Calculated properties

Formula & System & Method & Remark & Result \\
\hline
monoclinic HfO2(001) on amorphous SiO2 & Hf atom (bonded to 6 O at 2.00 to 2.25 Å; 2.3 Å from the defect's centre; 4.0 Å into the monoclinic HfO2 from the interface) at an O vacancy (charge +2; 5.9 Å into the monoclinic HfO2 from the interface) in a stack & PBEsol ΔSCF on HSE06 geometries & atoms' shifts narrowly missed their lab check; one small model of the interface; the frozen core made Hf's shifts 21% too large in test molecules & shift in the hafnium 4f binding energy from its average in the interior of the monoclinic HfO$_2$ in the structure without the defect 0.52 eV; Hf 4f binding-energy shift excluding final-state screening, referenced to the average inside monoclinic HfO$_2$ without the defect 0.49 eV; total minus initial-state Hf 4f binding-energy shift, both referenced to the average inside monoclinic HfO$_2$ without the defect 0.03 eV \\
m-HfO$_2$ & Sr dopant on a Hf site complexed with a vacancy on the O sublattice, charge 0, on the O site with 3 Hf at 2.04 to 2.14 Å, atom: Hf with 6 O at 2.02 to 2.15 Å, 2.3 Å from the defect & HSE06 ΔSCF on r2SCAN geometries & such values missed their lab check, which had only other elements; the frozen core may make Hf's shifts 10 to 20% too large & Hf 4f core-level shift relative to the perfect crystal 0.32 eV \\
a-HfO$_2$/1L-WS$_2$ heterostructure & Hf atom (bonded to 5 O at 2.07 to 2.17 Å and 1 Hf at 3.42 Å; 1.9 Å from the defect's centre; 5.0 Å into the amorphous HfO2 from the interface) at an O vacancy (charge 0; 3.2 Å into the amorphous HfO2 from the interface) in a stack & r2SCAN ΔSCF on HSE06+D3(BJ) geometries & atoms' shifts narrowly missed their lab check; one small model of the interface; the frozen core made Hf's shifts 21% too large in test molecules & change in the same atom's Hf 4f binding energy on introducing the defect -0.46 eV \\
HfO$_2$ on In$_3$GaZn$_2$O$_8$ (both amorphous) & Hf atom (bonded to 7 O at 2.05 to 2.63 Å; 3.5 Å from the defect's centre; 2.4 Å into the amorphous HfO2 from the interface) at an O vacancy (charge +2; 0.4 Å into the amorphous HfO2 from the interface) in a stack & HSE06 ΔSCF & atoms' shifts narrowly missed their lab check; one small model of the interface; includes a wider rearrangement of the stack; atoms move off their sites; the frozen core made Hf's shifts 21% too large in test molecules & change in the same atom's Hf 4f binding energy on introducing the defect 0.48 eV \\
Hf$_{0.5}$Zr$_{0.5}$O$_2$ on SiO$_2$ (both amorphous) & Hf atom (bonded to 6 O at 1.99 to 2.15 Å; 3.7 Å from the defect's centre; 3.3 Å into the amorphous Hf0.5Zr0.5O2 from the interface) at interstitial H (charge +1; 4.6 Å into the amorphous Hf0.5Zr0.5O2 from the interface) in a stack & HSE06 ΔSCF & atoms' shifts narrowly missed their lab check; one small model of the interface; the frozen core made Hf's shifts 21% too large in test molecules & ΔBE(Hf 4f) vs. the interior mean of defect-free amorphous Hf$_{0.5}$Zr$_{0.5}$O$_2$ -0.04 eV \\
La-doped HfO2/SiO2 on Si(001) & Hf atom (bonded to 7 O at 1.99 to 2.30 Å; 1.3 Å into the amorphous HfO2 from the SiO2/HfO2 interface nearest the channel's lower face) in a stack & PBEsol ΔSCF on HSE06 geometries & atoms' shifts narrowly missed their lab check; one small model of the interface; a final state kept from drawing electrons into an empty level; the frozen core made Hf's shifts 21% too large in test molecules & Hf 4f core-level shift with respect to the mean binding energy in the a-HfO$_2$ interior 0.39 eV; Hf 4f binding-energy shift in the initial-state approximation, referenced to the mean line inside the amorphous HfO$_2$ layer 0.35 eV; final-state contribution to the Hf 4f core-level shift relative to the mean line inside the amorphous HfO$_2$ 0.04 eV \\
HfO$_2$ on In$_2$O$_3$ (both amorphous) & Hf atom (bonded to 5 O at 1.90 to 2.17 Å; 3.1 Å from the defect's centre; 2.3 Å into the amorphous HfO2 from the interface) at an O vacancy with 2 La in place of 2 Hf beside it (charge 0; 1.6 Å into the amorphous HfO2 from the interface) in a stack & HSE06 ΔSCF & atoms' shifts narrowly missed their lab check; one small model of the interface; includes a wider rearrangement of the stack; the frozen core made Hf's shifts 21% too large in test molecules & ΔBE(Hf 4f) vs. the interior mean of defect-free amorphous HfO$_2$ -0.22 eV \\